DFT results

Task: estimate the GGA-PBEsol result for the (010) face of Sr2PbO4-type Cd$_{2}$SnO$_{4}$ (14.9 Å thin film).
Answer: CBM depth below vacuum 5.37 eV

Q: What does LDA+SOC give for P incorporated on the S sublattice in Pt2 S1 Se2 Te1 (No. 156) (1 in every 4 substituted)?
A: The density of states within about 0.4 eV of the Fermi energy is 0.287 states/eV per atom.

Q: What does GGA-PBE give for the (010) face of Pd1 Si2 Ti1 (No. 31) (11.8 Å thin film)?
A: The γ$_{surf}$ is 0.75 J/m^2.

Task: estimate the GGA-PBE result for the (100) surface of Sn3Ge2 (P4/mbm) (4.0 Å film).
Answer: calculated band-gap energy 0.00 eV

Task: estimate the GGA-PBE result for Ti substituting for Nb in NbMo2Al (Ama2) (25% Ti).
Answer: density of states within about 0.4 eV of the Fermi energy 0.722 states/eV per atom

Task: estimate the PW91 result for Mn2 Sn1 Ti1 (No. 40) (remark: doubtful: it includes the strain energy of another functional's geometry).
Answer: ΔE$_{f}$ 0.03 eV atom⁻¹

Task: estimate the HSE result for the (110) face of Mg1 O2 Zn1 (No. 123) (6.4 Å thin film).
Answer: CBM depth below vacuum 2.89 eV

Q: What does GGA-PBEsol give for the (110) surface of B2 NiMn (Pm-3m) (10.1 Å film)?
A: The density of states within about 0.2 eV of the Fermi energy is 0.648 states/eV per atom, the degree of spin polarisation around E$_{F}$ is -24.57 % and the maximum spin magnetic moment on a single atom is 3.680 Bohr magnetons.

Q: What does PET-OMat-S (machine-learned potential) give for the neutral S vacancy (next to 5 Bi and 1 Sb) in a sheet of Bi3 S3 Sb1 Te3 (20-atom cell, chemical potentials of the pure elements)?
A: The formation enthalpy is 1.83 eV.

Q: What does MACE-MPA-0 (machine-learned potential) give for CuZnO2 (P3m1)?
A: The bulk elastic modulus is 126 GPa.

Q: What does PBEsol0 give for the (0001) face of Mo1 Pb2 (No. 180) (15.1 Å thin film)?
A: The E$_{vac}$ − E$_{F}$ is 4.12 eV.

Task: estimate the GGA-PBE result for Hf1 N2 Ti1 (No. 12).
Answer: density of states within about 0.4 eV of the Fermi energy 0.384 states/eV per atom

Q: What does GGA-PBEsol give for N incorporated on the O sublattice (site 1 of 2) in Cu2 In1 O4 Sc1 (No. 12) ((001) biaxial strain ε$_{∥}$ = -0.75% (ordered-cell indexing), 1 of 16 sublattice sites)?
A: The cell parameter a is 11.47 angstrom, the b is 3.229 angstrom, the unit-cell parameter c is 5.710 angstrom, the d$_{avg}$ (doped site to nearest atom) is 1.775 angstrom and the atomic volume change ΔΩ/Ω$_{0}$ is 0.200 %.

Task: estimate the GGA-PBEsol result for the (001) face of rock salt TaC (No. 225) (13.3 Å thin film).
Answer: density of states within about 0.2 eV of the Fermi energy 0.278 states/eV per atom

Q: What does r²SCAN give for C2 Nb1 Ta1 (No. 123)?
A: The density of states within about 0.2 eV of the Fermi energy is 0.316 states/eV per atom and the mean Fermi velocity ⟨v$_{F}$⟩ is 9.121 10⁵ m/s.

Task: estimate the GGA-PBE result for Ge2 O8 Ta1 Y1 (No. 119).
Answer: ΔE$_{f}$ -2.37 eV atom⁻¹

Q: What does r²SCAN give for the (100) surface of matlockite-type BaFCl (P4/nmm) (10.9 Å film)?
A: The γ$_{surf}$ is 0.51 J/m^2.

Task: estimate the PW91 result for P incorporated on the O sublattice (site 7 of 8) in Mg1 O8 Zn7 (No. 156) (1 in every 24 substituted).
Answer: net spin magnetization integrated over the cell 1 Bohr magnetons and maximum spin magnetic moment on a single atom 0.467 Bohr magnetons

Q: What does GGA-PBE give for the (11-20) surface of RuNiGe4 (R-3m) (6.1 Å film)?
A: The E$_{vac}$ − E$_{F}$ is 4.35 eV.

Q: What does r²SCAN give for the (101) surface of Ni2TlS2 (I4/mmm) (3.6 Å film)?
A: The density of states within about 0.2 eV of the Fermi energy is 0.609 states/eV per atom.

Q: What does Stillinger-Weber (force field) give for Cd1 Hg2 Se6 Zn3 (No. 8)?
A: The G$_{Hill}$ is 24.84 GPa, the VRH-averaged elastic modulus E is 65.42 GPa, the Poisson's ratio from the Hill-averaged bulk and shear moduli is 0.317, the longitudinal acoustic velocity (polycrystalline average) is 3.776 km s⁻¹, the shear sound speed (polycrystalline) is 1.955 km s⁻¹ and the Debye temperature from elastic constants is 222.2 K.

Q: What does GGA-PBE give for As2 Ba4 Br4 Cs1 K1 (No. 44)?
A: The ρ$_{calc}$ is 4.042 g/cm3, the average nearest-neighbor distance ⟨d$_{NN}$⟩ is 3.361 angstrom, the cell parameter a is 4.680 angstrom, the b is 25.70 angstrom, the unit-cell parameter c is 8.134 angstrom and the average distance from Cs to its 6 nearest neighbors is 3.579 angstrom.

Q: What does PET-OMAD-S (machine-learned potential) give for Al5 As6 In2 P1 (No. 8)?
A: The ΔE$_{f}$ is -0.37 eV atom⁻¹.

Task: estimate the PBE+D3 result for Se incorporated on the Br sublattice in Br1 Cs2 I1 (No. 139) (-0.8% biaxial strain in the (001) plane, 1/8 doping) (remark: doubtful: it includes the strain energy of another functional's geometry).
Answer: substitution energy 3.26 eV